First-principles data

1. amorphous 38.5Al2O3–51.9SiO2–9.6Ta2O5 (mol%): r2SCAN+rVV10 (remark: a learned potential made the glass) average Born dynamical charge of aluminum 2.83 e, average Born dynamical charge of oxygen -1.80 e, average Born dynamical charge of silicon 3.28 e, average Born dynamical charge of tantalum 4.91 e
2. amorphous 55SiO2–37CaO–8TiO2 (mol%): r2SCAN+rVV10 (remark: a learned potential made the glass) average Born dynamical charge of calcium 2.37 e, average Born dynamical charge of oxygen -1.80 e, average Born dynamical charge of silicon 3.16 e, average Born dynamical charge of titanium 3.88 e
3. Fe46Ni30P24 metallic glass: DFT-r2SCAN (remark: a learned potential made the glass) isochoric specific heat capacity from harmonic phonons at 500 K 0.474 kJ/(kg K), isochoric specific heat capacity from harmonic phonons at 600 K 0.479 kJ/(kg K)
4. Mo77Cu23 metallic glass: DFT-r2SCAN (remark: a learned potential made the glass; some cells are partly ordered) isochoric specific heat capacity from harmonic phonons at 100 K 0.177 kJ/(kg K), isochoric specific heat capacity from harmonic phonons at 150 K 0.225 kJ/(kg K), isochoric specific heat capacity from harmonic phonons at 200 K 0.247 kJ/(kg K), isochoric specific heat capacity from harmonic phonons at 250 K 0.259 kJ/(kg K), isochoric specific heat capacity from harmonic phonons at room temperature 0.265 kJ/(kg K), isochoric specific heat capacity from harmonic phonons at 400 K 0.272 kJ/(kg K)